Simulation summary

non-crystalline HfO2 with 6.7 surface OH groups per square nanometer, reaction O-H* + Hf(MeCp)2Me2 → O-Hf(MeCp)Me2* + MeCpH (Hf(MeCp)2Me2 = dimethylbis(methylcyclopentadienyl)hafnium) at a full inhibitor layer of acetylacetone (enol) (bound by Hacac + OH* → C5H7O2* + H2O; 3.3 per nm²), less one molecule per cell,, 1.19 nm² slab cell, gas phase at 10 Pa
functional: transition-state theory on HSE06-D3(BJ)//r2SCAN+rVV10
remark: not checked against measurements; from a constrained structure, not a true saddle; one patch of a glass that a learned potential made; the final products' energy is unknown; with estimated vibrations
log10 of the site-normalised net rate (s⁻¹) at 150 °C, parallel reactions not considered: -41.2
log10 of the site-normalised net rate (s⁻¹) at 250 °C, parallel reactions not considered: -33.9
log10 of the site-normalised net rate (s⁻¹) at 350 °C, parallel reactions not considered: -28.8

AlN(0001), with NH2 on three in four of the top Al atoms and NH3 on the rest, carrying the product of N-H* + MoOF4 → N-MoOF3* + HF, reaction MoOF3* + H2 → MoHF3(OH)*, 1.00 nm² cell, gas at 10 Pa
functional: transition-state theory on ωB97M-V//r2SCAN+rVV10
remark: not checked against measurements; the adsorbed and transition states count from slightly different forms of the surface; the polar slab has an unscreened field; the precursor's own reaction is doubtful; the reference surface relaxed to a lower form; with estimated vibrations
log10 of the first-order rate constant for reaction of the adsorbed species, in s⁻¹, at 250 °C: -8.5